Compound & Symmetry & Functional & Enthalpy of mixing ΔH$_{mix}$ from the I-42m end members BeMg$_3$S$_4$ and ZnMg$_3$S$_4$ [meV per atom] \\
\hline
Mg$_6$ZnBeS$_8$ & Amm2 & GGA-PBEsol & 4.406 \\